Simulation summary

Task: estimate the r²SCAN result for a Na₂Li₂Zn₁₅(112̄3) slab [R3̄m, No. 166].
Answer: surface energy 0.87 J/m2

Q: What does r²SCAN give for RbMoF₄ [P2₁/c, No. 14]?
A: The formation energy is -2.79 eV/atom.

Task: estimate the HSE06+D3 result for CsZnInAs₂ [Pnma, No. 62].
Answer: calculated band gap 0.81 eV

Q: What does r2SCAN+U give for Cs₄BiFeO₆ [Pmmn, No. 59]?
A: The largest atomic moment is 3.69 μB, the magnetisation is 0.00 T and the lead of parallel spins over the best other order is -6 meV per magnetic atom.